According to r2SCAN, PtAu3 (Pmmm) has an average DOS within approximately ±0.2 eV of the Fermi level of 0.354 states/eV per atom and a ⟨vF⟩ of 8.213 10⁵ m/s.

At the r2SCAN level, the (101) face of tetragonal MnCo5 (P4/mmm) (film thickness 9.5 Å) shows an average DOS within approximately ±0.2 eV of the Fermi level of 0.813 states/eV per atom, an electron spin polarization in an energy window around EF of -56.93 % and a largest local spin magnetic moment μ_spin of 3.396 μB.

According to PBEsol, the (111) face of cubic TaH2 (Fm-3m) (film thickness 10.4 Å) has an average DOS within approximately ±0.2 eV of the Fermi level of 0.448 states/eV per atom.

At the HSE06 level, the (010) surface of Hf2TiIrO8 (Cmm2) (10.1 Å film) shows an average DOS within approximately ±0.2 eV of the Fermi level of 0.134 states/eV per atom, an electron spin polarization in an energy window around EF of -100 % and a largest local spin magnetic moment μ_spin of 0.725 μB.

At the PBEsol level, a thin (100)-oriented layer of VZnGa2 (approximately 9 Å thick, with Ti on the outermost V sites) shows an average DOS within approximately ±0.2 eV of the Fermi level of 0.796 states/eV per atom and an electron spin polarization in an energy window around EF of -3.79 %.

At the r2SCAN+D3(BJ) level, the (110) surface of Zr4CN3 (P4/mmm) (11.5 Å film) shows an average DOS within approximately ±0.2 eV of the Fermi level of 0.345 states/eV per atom.

At the r2SCAN level, a thin (110)-oriented layer of FeSi2 (approximately 8 Å thick, with Co on the outermost Fe sites) shows an average DOS within approximately ±0.2 eV of the Fermi level of 0.727 states/eV per atom.

According to MS-B86bl, CaMg2Cu2 (C2/m) has an average DOS within approximately ±0.2 eV of the Fermi level of 0.429 states/eV per atom.

According to PBEsol, tetragonal Mg2ScZn (I4/mmm) has an average DOS within approximately ±0.2 eV of the Fermi level of 0.447 states/eV per atom, a Voigt–Reuss–Hill shear modulus of 35.24 GPa, a Hill-averaged Young's modulus of 87.02 GPa, an elastic stiffness coefficient c11 of 97.52 GPa, an elastic stiffness coefficient c12 of 24.63 GPa and an elastic stiffness coefficient c13 of 44.06 GPa.

At the HSE06 level, the (010) face of monoclinic Y2RhSn (P21/m) (film thickness 5.8 Å) shows an average DOS within approximately ±0.2 eV of the Fermi level of 0.476 states/eV per atom.

According to HSE03, the (11-20) face of hexagonal Zr4GeC2As (P-6m2) (film thickness 5.0 Å) has an average DOS within approximately ±0.2 eV of the Fermi level of 0.294 states/eV per atom.

According to LDA, the (001) face of tetragonal V4Al5 (I4/mmm) (film thickness 7.1 Å) has an average DOS within approximately ±0.2 eV of the Fermi level of 0.830 states/eV per atom.

According to PBEsol, the (100) face of orthorhombic Mg3Y2Co2 (Cmmm) (film thickness 9.3 Å) has an average DOS within approximately ±0.2 eV of the Fermi level of 0.888 states/eV per atom.

According to r2SCAN+rVV10, the (11-20) face of hexagonal MoRu4Co (P-6m2) (film thickness 4.0 Å) has an average DOS within approximately ±0.2 eV of the Fermi level of 1.013 states/eV per atom, an electron spin polarization in an energy window around EF of 2.63 % and a largest local spin magnetic moment μ_spin of 2.118 μB.

At the PBEsol level, rhombohedral LaAg2Zn (R-3m) shows an average DOS within approximately ±0.2 eV of the Fermi level of 0.701 states/eV per atom, a ⟨vF⟩ of 4.814 10⁵ m/s, a Voigt–Reuss–Hill shear modulus of 25.29 GPa, a Hill-averaged Young's modulus of 67.76 GPa, an elastic stiffness coefficient c11 of 121.1 GPa and an elastic stiffness coefficient c12 of 63.75 GPa.

According to r2SCAN+SOC, the (100) face of tetragonal La4InTe3 (I4/mmm) (film thickness 6.4 Å) has an average DOS within approximately ±0.2 eV of the Fermi level of 0.529 states/eV per atom.

According to LDA, a (100) film of TaSiP (about 8 Å thick (on the ordered crystal's own axes), with Nb for the outermost Ta) has an average DOS within approximately ±0.2 eV of the Fermi level of 0.441 states/eV per atom.

At the HSE06 level, the (100) face of tetragonal BaPdGeSi2 (I4mm) (film thickness 8.8 Å) (remark: doubtful) shows an average DOS within approximately ±0.2 eV of the Fermi level of 0.301 states/eV per atom.

At the HSE06 level, the (100) face of tetragonal MgNiP (P4/nmm) (film thickness 7.5 Å) shows an average DOS within approximately ±0.2 eV of the Fermi level of 0.372 states/eV per atom.

According to r2SCAN, the (11-20) face of trigonal PdNi2InSb (P3m1) (film thickness 6.3 Å) has an average DOS within approximately ±0.2 eV of the Fermi level of 0.636 states/eV per atom.

At the HSE06 level, Ga2AlN2As (Imm2) shows an average DOS within approximately ±0.2 eV of the Fermi level of 0.039 states/eV per atom.

According to HSE06, the (10-10) face of hexagonal Sc3ZnGa3Ge2 (P-62m) (film thickness 5.9 Å) has an average DOS within approximately ±0.2 eV of the Fermi level of 0.262 states/eV per atom.

At the SCAN+rVV10 level, the (110) face of tetragonal NiCuAl2 (P4/mmm) (film thickness 8.2 Å) shows an average DOS within approximately ±0.2 eV of the Fermi level of 0.357 states/eV per atom.

According to r2SCAN, monoclinic Sr2AgGe2 (C2/m) has an average DOS within approximately ±0.2 eV of the Fermi level of 0.407 states/eV per atom.

According to r2SCAN, hexagonal IrNi5 (P-62m) has an average DOS within approximately ±0.2 eV of the Fermi level of 1.217 states/eV per atom, an electron spin polarization in an energy window around EF of -73.54 % and a largest local spin magnetic moment μ_spin of 0.873 μB.

At the BLYP level, tetragonal In3Te (P4/mmm) (remark: doubtful) shows an average DOS within approximately ±0.2 eV of the Fermi level of 0.253 states/eV per atom.

According to r2SCAN, the (100) surface of ScRhPtSn (I-4m2) (6.3 Å film) has an average DOS within approximately ±0.2 eV of the Fermi level of 0.606 states/eV per atom.

According to HSE06, the (001) face of NaCl-type YS (film thickness 13.6 Å) has an average DOS within approximately ±0.2 eV of the Fermi level of 0.336 states/eV per atom.

At the PBEsol level, a thin (0001)-oriented layer of Sc2Ni6Si (about 11 Å thick, orientation given in the ordered crystal's axes, with palladium in place of the outermost nickel) shows an average DOS within approximately ±0.2 eV of the Fermi level of 0.497 states/eV per atom.

According to WC, the (100) face of tetragonal ScNb2Si2 (P4/mbm) (film thickness 17.1 Å) has an average DOS within approximately ±0.2 eV of the Fermi level of 0.708 states/eV per atom.

According to WC, the (11-20) face of trigonal Sn3Ge4C (P3m1) (film thickness 8.1 Å) has an average DOS within approximately ±0.2 eV of the Fermi level of 0.368 states/eV per atom.

At the PBEsol level, MgScNiCu (F-43m) shows an average DOS within approximately ±0.2 eV of the Fermi level of 0.690 states/eV per atom, a ⟨vF⟩ of 5.255 10⁵ m/s, a Voigt–Reuss–Hill shear modulus of 41.31 GPa, a Hill-averaged Young's modulus of 108.7 GPa, an elastic stiffness coefficient c11 of 136.1 GPa and an elastic stiffness coefficient c12 of 79.75 GPa.